Relaxed structures from a DFT study of the reaction Si-H* + Ni(acac)2 → Si-Ni(acac)* + Hacac (ligand exchange on a hydrogen-ended surface) on Si(100)-(2×1), with one H on each dimer atom

They can include metastable forms and reference structures, such as a clean host or a free molecule. Learned potentials proposed many of the starting structures, and made any amorphous part.

A slab (C10H38NiO4Si56), relaxed in r2SCAN+rVV10 with the first 32 atoms held:
109
Lattice="10.8715 0 0 0 10.8715 0 0 0 30" pbc="T T F"
H 0.806 0.806 6.005
H 6.239 0.804 6
H 1.912 1.912 6.005
H 7.35 1.914 6
H 3.524 3.524 6.005
H 8.957 3.522 6
H 4.63 4.63 6.005
H 10.068 4.632 6
H 0.804 6.239 6
H 6.242 6.242 6.005
H 7.348 7.348 6.005
H 1.914 7.35 6
H 3.522 8.957 6
H 8.959 8.959 6.005
H 4.632 10.068 6
H 10.066 10.066 6.005
Si 0 0 6.928
Si 5.436 0 6.928
Si 2.718 2.718 6.928
Si 8.154 2.718 6.928
Si 0 5.436 6.928
Si 5.436 5.436 6.928
Si 2.718 8.154 6.928
Si 8.154 8.154 6.928
Si 4.077 1.359 8.287
Si 9.513 1.359 8.287
Si 1.359 4.077 8.287
Si 6.795 4.077 8.287
Si 4.077 6.795 8.287
Si 9.513 6.795 8.287
Si 1.359 9.513 8.287
Si 6.795 9.513 8.287
Si 8.13 0.024 9.643
Si 5.458 2.695 9.643
Si 10.849 2.742 9.643
Si 8.177 5.412 9.643
Si 2.693 5.46 9.643
Si 0.023 8.131 9.644
Si 5.413 8.177 9.644
Si 2.742 10.848 9.643
Si 1.36 1.359 10.916
Si 4.076 4.077 10.916
Si 6.796 6.794 10.916
Si 9.512 9.513 10.917
Si 6.793 1.358 11.084
Si 9.514 4.078 11.083
Si 1.36 6.797 11.085
Si 4.076 9.511 11.085
Si 0.002 0 12.23
Si 2.718 2.718 12.234
Si 5.433 5.437 12.23
Si 8.154 8.154 12.232
Si 8.154 2.718 12.48
Si 10.87 5.441 12.486
Si 2.718 8.154 12.49
Si 5.436 10.867 12.486
Si 9.585 1.278 13.716
Si 3.998 1.431 13.726
Si 1.437 4.005 13.725
Si 6.723 4.159 13.716
Si 4.161 6.722 13.728
Si 9.438 6.879 13.727
Si 6.869 9.429 13.726
Si 1.274 9.586 13.728
Si 2.202 0.508 14.944
Si 0.499 2.214 14.934
Si 4.936 3.223 14.932
Si 3.233 4.928 14.943
Si 7.648 5.947 14.938
Si 8.659 10.361 14.937
Si 5.942 7.648 14.963
Si 10.364 8.66 14.963
H 2.57 0.137 16.345
H 0.118 2.603 16.327
H 5.317 2.836 16.325
H 2.865 5.298 16.344
H 8.049 5.529 16.31
H 8.258 10.78 16.308
H 5.554 8.026 16.351
H 10.752 8.283 16.352
H 5.016 0.211 17.419
H 0.439 5.299 17.478
H 5.545 4.638 17.989
H 10.852 0.793 18.052
C 5.304 0.283 18.472
C 0.141 5.238 18.529
O 6.679 9.266 18.534
O 9.638 7.127 18.558
Ni 8.158 8.197 18.601
C 6.658 10.535 18.64
C 9.656 5.86 18.677
O 6.955 6.823 18.675
O 9.359 9.572 18.683
C 7.785 0.46 18.848
H 5.292 1.331 18.762
H 0.149 4.192 18.83
C 7.236 5.592 18.848
C 9.077 10.804 18.84
H 7.658 1.529 18.948
C 8.527 5.065 18.882
C 10.269 0.83 18.976
H 8.652 3.998 18.997
C 6.042 4.692 18.962
H 4.564 10.594 19.045
H 0.874 5.803 19.105
H 9.983 1.861 19.175
H 6.319 3.687 19.272
H 5.327 5.117 19.667
H 0.041 0.464 19.777

A slab (C10H38NiO4Si56), relaxed in r2SCAN+rVV10 with the first 32 atoms held:
109
Lattice="10.8715 0 0 0 10.8715 0 0 0 30" pbc="T T F"
H 0.806 0.806 6.005
H 6.239 0.804 6
H 1.912 1.912 6.005
H 7.35 1.914 6
H 3.524 3.524 6.005
H 8.957 3.522 6
H 4.63 4.63 6.005
H 10.068 4.632 6
H 0.804 6.239 6
H 6.242 6.242 6.005
H 7.348 7.348 6.005
H 1.914 7.35 6
H 3.522 8.957 6
H 8.959 8.959 6.005
H 4.632 10.068 6
H 10.066 10.066 6.005
Si 0 0 6.928
Si 5.436 0 6.928
Si 2.718 2.718 6.928
Si 8.154 2.718 6.928
Si 0 5.436 6.928
Si 5.436 5.436 6.928
Si 2.718 8.154 6.928
Si 8.154 8.154 6.928
Si 4.077 1.359 8.287
Si 9.513 1.359 8.287
Si 1.359 4.077 8.287
Si 6.795 4.077 8.287
Si 4.077 6.795 8.287
Si 9.513 6.795 8.287
Si 1.359 9.513 8.287
Si 6.795 9.513 8.287
Si 8.132 0.023 9.644
Si 5.459 2.695 9.643
Si 10.85 2.74 9.643
Si 8.177 5.412 9.643
Si 2.694 5.46 9.644
Si 0.024 8.131 9.645
Si 5.41 8.179 9.641
Si 2.74 10.848 9.644
Si 1.357 1.357 10.92
Si 4.075 4.076 10.917
Si 6.793 6.798 10.91
Si 9.516 9.515 10.92
Si 6.795 1.358 11.083
Si 9.517 4.078 11.082
Si 1.36 6.796 11.088
Si 4.073 9.51 11.085
Si 0.002 0 12.243
Si 2.718 2.715 12.234
Si 5.433 5.443 12.224
Si 8.152 8.154 12.226
Si 8.16 2.717 12.479
Si 0.002 5.435 12.488
Si 2.715 8.155 12.494
Si 5.434 10.869 12.48
Si 9.588 1.285 13.733
Si 3.997 1.427 13.722
Si 1.44 3.998 13.729
Si 6.722 4.159 13.702
Si 4.156 6.719 13.73
Si 9.432 6.873 13.719
Si 6.868 9.434 13.716
Si 1.282 9.591 13.743
Si 0.515 2.207 14.949
Si 4.945 3.217 14.916
Si 3.24 4.919 14.944
Si 7.642 5.943 14.934
Si 5.943 7.653 14.947
Si 10.344 8.666 14.943
Si 8.644 10.369 14.944
Si 2.22 0.503 14.969
H 0.139 2.599 16.343
H 5.38 2.83 16.286
H 2.871 5.287 16.345
H 8.034 5.543 16.32
H 5.57 8.053 16.333
H 10.686 8.28 16.343
H 8.255 10.73 16.337
H 2.606 0.133 16.363
H 2.049 7.883 17.124
H 9.416 1.263 18.063
H 3.29 2.825 18.081
C 2.198 7.764 18.201
H 4.592 4.011 18.36
O 3.913 9.336 18.402
H 7.222 5.839 18.456
H 1.944 6.742 18.475
C 3.62 8.103 18.525
O 4.643 0.796 18.561
C 5.145 1.958 18.689
C 4.146 3.079 18.705
H 1.524 8.466 18.696
Ni 5.553 10.088 18.679
C 6.506 2.229 18.832
C 7.464 1.217 18.896
H 6.83 3.259 18.882
C 4.522 7.107 18.899
O 7.206 10.841 18.869
C 8.922 1.552 18.995
H 4.16 6.097 19.021
O 6.43 8.508 18.957
C 5.882 7.365 19.079
H 9.088 2.613 19.168
C 6.824 6.239 19.394
H 3.787 3.22 19.729
H 9.378 0.964 19.792
H 6.321 5.433 19.926
H 7.664 6.611 19.979

A slab (C10H38NiO4Si56), relaxed in r2SCAN+rVV10 with the first 32 atoms held:
109
Lattice="10.8715 0 0 0 10.8715 0 0 0 30" pbc="T T F"
H 0.806 0.806 6.005
H 6.239 0.804 6
H 1.912 1.912 6.005
H 7.35 1.914 6
H 3.524 3.524 6.005
H 8.957 3.522 6
H 4.63 4.63 6.005
H 10.068 4.632 6
H 0.804 6.239 6
H 6.242 6.242 6.005
H 7.348 7.348 6.005
H 1.914 7.35 6
H 3.522 8.957 6
H 8.959 8.959 6.005
H 4.632 10.068 6
H 10.066 10.066 6.005
Si 0 0 6.928
Si 5.436 0 6.928
Si 2.718 2.718 6.928
Si 8.154 2.718 6.928
Si 0 5.436 6.928
Si 5.436 5.436 6.928
Si 2.718 8.154 6.928
Si 8.154 8.154 6.928
Si 4.077 1.359 8.287
Si 9.513 1.359 8.287
Si 1.359 4.077 8.287
Si 6.795 4.077 8.287
Si 4.077 6.795 8.287
Si 9.513 6.795 8.287
Si 1.359 9.513 8.287
Si 6.795 9.513 8.287
Si 8.13 0.024 9.643
Si 5.459 2.693 9.642
Si 10.848 2.742 9.643
Si 8.176 5.414 9.644
Si 2.696 5.459 9.643
Si 0.023 8.131 9.642
Si 5.412 8.176 9.645
Si 2.741 10.848 9.644
Si 1.358 1.358 10.916
Si 4.079 4.075 10.915
Si 6.795 6.795 10.921
Si 9.512 9.514 10.914
Si 6.792 1.357 11.084
Si 9.512 4.078 11.085
Si 1.361 6.798 11.082
Si 4.076 9.511 11.086
Si 2.718 2.718 12.229
Si 5.438 5.429 12.234
Si 8.152 8.162 12.233
Si -0.001 10.87 12.231
Si 8.152 2.716 12.482
Si 0.003 5.441 12.481
Si 2.716 8.154 12.49
Si 5.433 10.869 12.488
Si 9.582 1.277 13.717
Si 3.995 1.435 13.723
Si 1.436 4.003 13.719
Si 6.72 4.146 13.731
Si 4.154 6.712 13.723
Si 9.443 6.883 13.717
Si 6.872 9.44 13.733
Si 1.278 9.592 13.732
Si 2.199 0.519 14.946
Si 0.493 2.219 14.927
Si 4.93 3.212 14.949
Si 3.229 4.921 14.945
Si 7.66 5.944 14.929
Si 5.947 7.637 14.936
Si 10.355 8.673 14.953
Si 8.651 10.377 14.96
H 2.57 0.153 16.346
H 0.094 2.62 16.305
H 5.3 2.806 16.338
H 2.85 5.303 16.34
H 8.075 5.574 16.314
H 5.564 7.99 16.332
H 10.745 8.287 16.343
H 8.271 10.792 16.351
H 4.191 9.697 17.69
H 6.099 4.449 17.79
H 9.367 7.057 18.143
H 1.251 2.154 18.477
O 7.217 2.246 18.53
Ni 8.077 0.639 18.641
C 7.762 3.395 18.615
C 6.794 4.541 18.626
H 7.304 5.499 18.571
C 4.597 9.317 18.629
O 6.385 10.821 18.551
C 9.133 3.622 18.728
H 0.897 3.887 18.714
H 4.375 8.256 18.716
C 6.07 9.593 18.682
O 9.762 1.34 18.772
C 10.057 2.578 18.815
H 9.492 4.639 18.778
O 8.928 9.901 18.838
C 6.981 8.555 18.87
C 8.36 8.766 18.928
C 0.642 2.875 19.022
H 6.604 7.548 18.974
C 9.289 7.596 19.092
H 10.28 7.946 19.373
H 4.101 9.862 19.435
H 6.204 4.495 19.545
H 8.912 6.9 19.842
H 0.875 2.765 20.085

A slab (C10H38NiO4Si56), relaxed in r2SCAN+rVV10 with the first 32 atoms held:
109
Lattice="10.8715 0 0 0 10.8715 0 0 0 30" pbc="T T F"
H 0.806 0.806 6.006
H 6.239 0.804 6
H 1.912 1.912 6.006
H 7.35 1.914 6
H 3.524 3.524 6.006
H 8.957 3.522 6
H 4.63 4.63 6.006
H 10.068 4.632 6
H 0.804 6.239 6
H 6.242 6.242 6.006
H 7.348 7.348 6.006
H 1.914 7.35 6
H 3.522 8.957 6
H 8.959 8.959 6.006
H 4.632 10.068 6
H 10.066 10.066 6.006
Si 0 0 6.928
Si 5.436 0 6.928
Si 2.718 2.718 6.928
Si 8.154 2.718 6.928
Si 0 5.436 6.928
Si 5.436 5.436 6.928
Si 2.718 8.154 6.928
Si 8.154 8.154 6.928
Si 4.077 1.359 8.287
Si 9.513 1.359 8.287
Si 1.359 4.077 8.287
Si 6.795 4.077 8.287
Si 4.077 6.795 8.287
Si 9.513 6.795 8.287
Si 1.359 9.513 8.287
Si 6.795 9.513 8.287
Si 8.129 0.024 9.643
Si 5.459 2.695 9.644
Si 10.85 2.741 9.644
Si 8.177 5.412 9.642
Si 2.695 5.459 9.644
Si 0.023 8.131 9.644
Si 5.413 8.177 9.644
Si 2.743 10.848 9.643
Si 1.362 1.36 10.917
Si 4.079 4.077 10.919
Si 6.795 6.794 10.916
Si 9.51 9.513 10.915
Si 6.791 1.358 11.086
Si 9.513 4.078 11.083
Si 1.362 6.797 11.084
Si 4.077 9.513 11.086
Si -0.001 0.002 12.226
Si 2.723 2.716 12.236
Si 5.435 5.439 12.234
Si 8.152 8.152 12.231
Si 8.152 2.719 12.48
Si 0 5.44 12.481
Si 2.721 8.154 12.489
Si 5.436 10.868 12.491
Si 9.582 1.279 13.716
Si 4 1.431 13.738
Si 1.437 4.005 13.718
Si 6.723 4.158 13.722
Si 4.162 6.724 13.734
Si 9.439 6.876 13.722
Si 6.87 9.427 13.727
Si 1.275 9.588 13.719
Si 2.191 0.511 14.939
Si 0.497 2.219 14.927
Si 4.933 3.23 14.941
Si 3.226 4.931 14.942
Si 7.656 5.944 14.942
Si 10.364 8.661 14.949
Si 8.66 10.36 14.935
Si 5.949 7.646 14.969
H 2.53 0.134 16.343
H 0.127 2.611 16.32
H 5.319 2.866 16.34
H 2.848 5.298 16.341
H 8.073 5.543 16.317
H 10.752 8.289 16.339
H 8.26 10.76 16.309
H 5.571 8.022 16.362
H 4.688 10.662 17.204
H 6.613 4.719 18.099
H 1.344 6.854 18.069
C 4.951 0.185 18.189
H 4.729 1.25 18.213
H 9.307 2.708 18.313
H 6.965 1.957 18.517
O 6.686 9.53 18.511
C 6.397 10.77 18.451
C 7.317 0.937 18.585
H 10.631 1.561 18.648
Ni 8.352 8.82 18.734
C 8.681 0.704 18.766
O 7.465 7.223 18.78
O 9.224 10.425 18.815
C 9.623 1.862 18.923
O 10.026 8.101 18.877
H 4.331 10.53 18.917
C 7.99 6.081 18.984
C 0.9 6.554 19.022
C 10.305 6.864 18.993
C 7.01 4.95 19.092
C 9.361 5.841 19.083
H 9.705 4.827 19.23
H 1.093 5.496 19.186
H 7.471 4.055 19.506
H 6.168 5.256 19.714
H 1.386 7.145 19.8
H 9.634 2.181 19.97

A slab (C5H30NiO2Si56), relaxed in r2SCAN+rVV10 with the first 32 atoms held:
94
Lattice="10.8715 0 0 0 10.8715 0 0 0 30" pbc="T T F"
H 0.806 0.806 6.005
H 6.239 0.804 6
H 1.912 1.912 6.005
H 7.35 1.914 6
H 3.524 3.524 6.005
H 8.957 3.522 6
H 4.63 4.63 6.005
H 10.068 4.632 6
H 0.804 6.239 6
H 6.242 6.242 6.005
H 7.348 7.348 6.005
H 1.914 7.35 6
H 3.522 8.957 6
H 8.959 8.959 6.005
H 4.632 10.068 6
H 10.066 10.066 6.005
Si 0 0 6.928
Si 5.436 0 6.928
Si 2.718 2.718 6.928
Si 8.154 2.718 6.928
Si 0 5.436 6.928
Si 5.436 5.436 6.928
Si 2.718 8.154 6.928
Si 8.154 8.154 6.928
Si 4.077 1.359 8.287
Si 9.513 1.359 8.287
Si 1.359 4.077 8.287
Si 6.795 4.077 8.287
Si 4.077 6.795 8.287
Si 9.513 6.795 8.287
Si 1.359 9.513 8.287
Si 6.795 9.513 8.287
Si 8.131 0.024 9.641
Si 5.455 2.697 9.64
Si 10.852 2.731 9.648
Si 8.176 5.424 9.643
Si 2.693 5.46 9.642
Si 0.026 8.127 9.647
Si 5.422 8.175 9.64
Si 2.732 10.85 9.648
Si 1.343 1.342 10.949
Si 4.072 4.076 10.915
Si 6.799 6.804 10.936
Si 9.513 9.516 10.917
Si 6.794 1.362 11.072
Si 9.521 4.089 11.064
Si 1.364 6.791 11.088
Si 4.082 9.509 11.063
Si 2.712 2.719 12.235
Si 5.435 5.431 12.233
Si 8.182 8.162 12.256
Si 10.868 10.821 12.282
Si 8.149 2.743 12.445
Si 5.419 0.012 12.461
Si 10.868 5.431 12.485
Si 2.742 8.155 12.467
Si 9.558 1.32 13.708
Si 3.989 1.432 13.722
Si 1.424 3.987 13.734
Si 6.723 4.154 13.72
Si 4.15 6.707 13.723
Si 9.466 6.883 13.74
Si 6.817 9.432 13.721
Si 1.307 9.528 13.753
Si 2.209 0.483 14.944
Si 4.933 3.217 14.934
Si 3.222 4.916 14.943
Si 7.665 5.939 14.934
Si 5.941 7.621 14.949
Si 8.597 10.412 14.865
Si 0.499 2.184 14.952
Si 10.655 8.374 15.126
H 0.551 7.455 16.027
H 2.626 0.154 16.337
H 0.128 2.578 16.342
H 5.314 2.836 16.328
H 2.86 5.292 16.342
H 8.029 5.555 16.332
H 5.566 8.014 16.34
Ni 9.845 9.992 16.486
O 9.245 0.512 17.604
O 0.457 9.558 17.591
H 9.218 2.999 18.524
H 2.891 9.659 18.518
C 9.869 0.98 18.612
C 0.842 10.222 18.608
C 0.192 0.472 19.128
C 9.224 2.178 19.246
C 2.092 9.706 19.261
H 8.182 1.95 19.477
H 1.919 8.685 19.606
H 0.622 0.959 19.992
H 9.74 2.499 20.148
H 2.408 10.323 20.099

A slab (C5H30NiO2Si56), relaxed in r2SCAN+rVV10 with the first 32 atoms held:
94
Lattice="10.8715 0 0 0 10.8715 0 0 0 30" pbc="T T F"
H 0.806 0.806 6.005
H 6.239 0.804 6
H 1.912 1.912 6.005
H 7.35 1.914 6
H 3.524 3.524 6.005
H 8.957 3.522 6
H 4.63 4.63 6.005
H 10.068 4.632 6
H 0.804 6.239 6
H 6.242 6.242 6.005
H 7.348 7.348 6.005
H 1.914 7.35 6
H 3.522 8.957 6
H 8.959 8.959 6.005
H 4.632 10.068 6
H 10.066 10.066 6.005
Si 0 0 6.928
Si 5.436 0 6.928
Si 2.718 2.718 6.928
Si 8.154 2.718 6.928
Si 0 5.436 6.928
Si 5.436 5.436 6.928
Si 2.718 8.154 6.928
Si 8.154 8.154 6.928
Si 4.077 1.359 8.287
Si 9.513 1.359 8.287
Si 1.359 4.077 8.287
Si 6.795 4.077 8.287
Si 4.077 6.795 8.287
Si 9.513 6.795 8.287
Si 1.359 9.513 8.287
Si 6.795 9.513 8.287
Si 8.13 0.023 9.641
Si 5.456 2.7 9.639
Si 10.85 2.732 9.64
Si 8.175 5.422 9.647
Si 2.693 5.461 9.641
Si 0.027 8.128 9.646
Si 5.422 8.174 9.648
Si 2.73 10.85 9.643
Si 1.349 1.355 10.936
Si 4.078 4.082 10.915
Si 6.811 6.81 10.949
Si 9.51 9.512 10.917
Si 6.791 1.359 11.072
Si 9.516 4.072 11.062
Si 1.362 6.79 11.088
Si 4.064 9.505 11.065
Si 2.722 2.719 12.233
Si 5.434 5.443 12.235
Si 8.204 8.157 12.281
Si 10.863 10.843 12.256
Si 5.411 0.005 12.446
Si 8.14 2.736 12.46
Si 10.87 5.413 12.467
Si 2.721 8.158 12.485
Si 9.593 1.339 13.718
Si 3.999 1.432 13.72
Si 1.446 4.005 13.722
Si 6.72 4.165 13.722
Si 4.166 6.731 13.734
Si 6.835 9.467 13.708
Si 1.269 9.56 13.741
Si 9.496 6.846 13.753
Si 2.213 0.491 14.935
Si 0.531 2.215 14.948
Si 4.935 3.222 14.934
Si 3.236 4.933 14.943
Si 7.669 5.945 14.944
Si 8.614 10.432 14.864
Si 5.969 7.655 14.952
Si 10.647 8.371 15.125
H 0.69 7.608 16.036
H 2.595 0.128 16.333
H 0.138 2.589 16.339
H 5.314 2.842 16.329
H 2.858 5.294 16.342
H 7.997 5.527 16.338
H 5.578 8.029 16.342
Ni 9.03 9.188 16.488
O 9.444 7.691 17.584
O 7.66 9.809 17.619
H 9.391 5.269 18.47
H 5.215 10.004 18.516
C 8.761 7.298 18.585
C 7.17 9.175 18.611
C 7.643 7.957 19.101
C 9.256 6.037 19.233
C 5.996 9.846 19.263
H 6.298 10.833 19.621
H 10.238 6.226 19.674
H 7.137 7.517 19.949
H 8.581 5.677 20.006
H 5.596 9.266 20.091

A slab (C5H30NiO2Si56), relaxed in r2SCAN+rVV10 with the first 32 atoms held:
94
Lattice="10.8715 0 0 0 10.8715 0 0 0 30" pbc="T T F"
H 0.806 0.806 6.006
H 6.239 0.804 6
H 1.912 1.912 6.006
H 7.35 1.914 6
H 3.524 3.524 6.006
H 8.957 3.522 6
H 4.63 4.63 6.006
H 10.068 4.632 6
H 0.804 6.239 6
H 6.242 6.242 6.006
H 7.348 7.348 6.006
H 1.914 7.35 6
H 3.522 8.957 6
H 8.959 8.959 6.006
H 4.632 10.068 6
H 10.066 10.066 6.006
Si 0 0 6.928
Si 5.436 0 6.928
Si 2.718 2.718 6.928
Si 8.154 2.718 6.928
Si 0 5.436 6.928
Si 5.436 5.436 6.928
Si 2.718 8.154 6.928
Si 8.154 8.154 6.928
Si 4.077 1.359 8.287
Si 9.513 1.359 8.287
Si 1.359 4.077 8.287
Si 6.795 4.077 8.287
Si 4.077 6.795 8.287
Si 9.513 6.795 8.287
Si 1.359 9.513 8.287
Si 6.795 9.513 8.287
Si 8.132 0.017 9.645
Si 5.46 2.688 9.639
Si 10.848 2.743 9.641
Si 2.697 5.459 9.64
Si 5.421 8.174 9.647
Si 2.744 10.846 9.63
Si 8.172 5.432 9.656
Si 0.013 8.131 9.652
Si 1.377 1.365 10.899
Si 4.085 4.077 10.907
Si 9.502 9.511 10.941
Si 6.808 6.829 10.961
Si 6.785 1.341 11.078
Si 9.507 4.077 11.077
Si 1.362 6.795 11.08
Si 4.07 9.508 11.064
Si 2.726 2.722 12.225
Si 5.45 5.419 12.227
Si 0.04 10.86 12.205
Si 8.152 8.197 12.335
Si 8.147 2.7 12.46
Si 0.003 5.434 12.472
Si 2.74 8.141 12.476
Si 5.405 10.862 12.474
Si 9.61 1.276 13.658
Si 4 1.438 13.721
Si 1.429 3.997 13.709
Si 6.727 4.122 13.715
Si 4.155 6.682 13.714
Si 9.466 6.859 13.748
Si 1.319 9.584 13.711
Si 6.75 9.453 13.832
Si 2.199 0.53 14.922
Si 0.49 2.21 14.91
Si 4.935 3.212 14.947
Si 3.22 4.906 14.934
Si 7.681 5.89 14.931
Si 10.429 8.644 14.945
Si 8.753 10.357 14.884
Si 5.945 7.539 14.974
Ni 6.942 10.459 15.97
H 2.518 0.213 16.335
H 0.096 2.58 16.303
H 5.295 2.84 16.346
H 2.842 5.298 16.326
H 8.045 5.5 16.328
H 10.807 8.3 16.349
H 5.556 7.724 16.395
O 5.188 10.109 16.613
O 7.377 0.837 17.252
H 3.075 9.196 17.514
C 4.778 10.472 17.761
C 6.623 1.165 18.234
C 3.573 9.754 18.304
C 5.401 0.578 18.549
H 7.257 3.175 18.479
H 2.871 10.442 18.776
C 7.176 2.27 19.085
H 3.907 9.049 19.07
H 8.186 2.012 19.409
H 4.913 0.877 19.466
H 6.551 2.474 19.952

A slab (C5H30NiO2Si56, net moment 2 μB), relaxed in r2SCAN+rVV10 with the first 32 atoms held:
94
Lattice="10.8715 0 0 0 10.8715 0 0 0 30" pbc="T T F"
H 0.806 0.806 6.006
H 6.239 0.804 6
H 1.912 1.912 6.006
H 7.35 1.914 6
H 3.524 3.524 6.006
H 8.957 3.522 6
H 4.63 4.63 6.006
H 10.068 4.632 6
H 0.804 6.239 6
H 6.242 6.242 6.006
H 7.348 7.348 6.006
H 1.914 7.35 6
H 3.522 8.957 6
H 8.959 8.959 6.006
H 4.632 10.068 6
H 10.066 10.066 6.006
Si 0 0 6.928
Si 5.436 0 6.928
Si 2.718 2.718 6.928
Si 8.154 2.718 6.928
Si 0 5.436 6.928
Si 5.436 5.436 6.928
Si 2.718 8.154 6.928
Si 8.154 8.154 6.928
Si 4.077 1.359 8.287
Si 9.513 1.359 8.287
Si 1.359 4.077 8.287
Si 6.795 4.077 8.287
Si 4.077 6.795 8.287
Si 9.513 6.795 8.287
Si 1.359 9.513 8.287
Si 6.795 9.513 8.287
Si 8.13 0.025 9.645
Si 5.462 2.693 9.643
Si 10.845 2.737 9.642
Si 2.698 5.458 9.642
Si 0.015 8.135 9.647
Si 5.42 8.173 9.643
Si 2.739 10.852 9.634
Si 8.175 5.416 9.652
Si 1.364 1.361 10.911
Si 4.085 4.078 10.916
Si 6.804 6.81 10.941
Si 9.514 9.528 10.931
Si 6.798 1.36 11.088
Si 9.495 4.053 11.084
Si 1.356 6.792 11.074
Si 4.077 9.517 11.06
Si 0.016 0.005 12.239
Si 2.716 2.723 12.224
Si 5.454 5.422 12.238
Si 8.157 8.191 12.274
Si 5.415 0.012 12.469
Si 8.151 2.693 12.52
Si 10.862 5.416 12.452
Si 2.731 8.158 12.454
Si 3.994 1.447 13.724
Si 1.419 4.002 13.704
Si 4.151 6.72 13.687
Si 9.446 6.848 13.695
Si 1.318 9.585 13.707
Si 9.604 1.255 13.753
Si 6.715 4.137 13.763
Si 6.831 9.48 13.761
Si 2.222 0.505 14.946
Si 0.521 2.212 14.942
Si 4.872 3.258 14.945
Si 3.19 4.962 14.905
Si 7.658 5.953 14.927
Si 5.928 7.617 14.942
Si 10.447 8.577 14.914
Si 8.829 10.302 15.006
Ni 6.802 10.411 15.899
H 2.611 0.128 16.338
H 0.158 2.596 16.341
H 2.813 5.349 16.298
H 8.064 5.649 16.329
H 5.524 7.886 16.349
H 10.849 8.168 16.293
O 7.203 1.37 16.385
H 5.092 2.931 16.378
H 8.597 3.236 17.294
O 5.673 10.132 17.362
H 7.007 3.955 17.516
C 7.014 1.833 17.556
C 7.666 3.15 17.852
C 5.528 0.035 18.367
C 6.209 1.239 18.538
H 7.848 3.284 18.918
H 3.563 10.358 18.944
C 4.552 10.431 19.402
H 6.075 1.773 19.468
H 4.828 9.426 19.725
H 4.503 0.224 20.261

A slab (C5H30NiO2Si56), relaxed in r2SCAN+rVV10 with the first 32 atoms held:
94
Lattice="10.8715 0 0 0 10.8715 0 0 0 30" pbc="T T F"
H 0.806 0.806 6.005
H 6.239 0.804 6
H 1.912 1.912 6.005
H 7.35 1.914 6
H 3.524 3.524 6.005
H 8.957 3.522 6
H 4.63 4.63 6.005
H 10.068 4.632 6
H 0.804 6.239 6
H 6.242 6.242 6.005
H 7.348 7.348 6.005
H 1.914 7.35 6
H 3.522 8.957 6
H 8.959 8.959 6.005
H 4.632 10.068 6
H 10.066 10.066 6.005
Si 0 0 6.928
Si 5.436 0 6.928
Si 2.718 2.718 6.928
Si 8.154 2.718 6.928
Si 0 5.436 6.928
Si 5.436 5.436 6.928
Si 2.718 8.154 6.928
Si 8.154 8.154 6.928
Si 4.077 1.359 8.287
Si 9.513 1.359 8.287
Si 1.359 4.077 8.287
Si 6.795 4.077 8.287
Si 4.077 6.795 8.287
Si 9.513 6.795 8.287
Si 1.359 9.513 8.287
Si 6.795 9.513 8.287
Si 8.137 0.022 9.644
Si 5.466 2.694 9.639
Si 10.851 2.733 9.646
Si 8.18 5.409 9.629
Si 2.695 5.457 9.64
Si 5.411 8.178 9.64
Si 0.023 8.14 9.651
Si 2.721 10.854 9.656
Si 4.077 4.069 10.906
Si 6.789 6.776 10.897
Si 9.514 9.522 10.94
Si 1.323 1.345 10.962
Si 6.815 1.37 11.078
Si 9.518 4.084 11.065
Si 1.359 6.792 11.079
Si 4.076 9.519 11.076
Si 2.735 2.703 12.227
Si 5.432 5.427 12.225
Si 8.166 8.111 12.202
Si 10.825 0 12.336
Si 5.454 0.007 12.458
Si 8.165 2.749 12.475
Si 0.014 5.415 12.476
Si 2.719 8.152 12.472
Si 4.033 1.426 13.715
Si 1.475 4.001 13.713
Si 6.717 4.154 13.722
Si 4.158 6.726 13.708
Si 9.441 6.834 13.712
Si 6.879 9.415 13.653
Si 1.294 9.56 13.748
Si 9.575 1.406 13.836
Si 2.265 0.472 14.931
Si 4.942 3.219 14.947
Si 3.25 4.935 14.934
Si 7.623 5.956 14.923
Si 5.945 7.666 14.908
Si 10.38 8.597 14.945
Si 8.663 10.272 14.885
Si 0.62 2.212 14.973
Ni 8.551 1.213 15.962
H 2.655 0.109 16.327
H 5.312 2.859 16.347
H 2.859 5.31 16.327
H 7.937 5.639 16.338
H 5.575 8.063 16.3
H 10.722 8.219 16.349
H 0.435 2.597 16.395
O 8.917 2.972 16.591
O 7.308 0.8 17.26
H 9.84 5.098 17.473
C 8.579 3.386 17.744
C 6.999 1.562 18.241
C 9.33 4.574 18.279
H 4.979 0.971 18.507
C 7.604 2.778 18.546
H 8.676 5.26 18.817
H 10.083 4.213 18.986
C 5.893 1.027 19.103
H 6.131 0.01 19.418
H 7.323 3.27 19.467
H 5.712 1.652 19.975
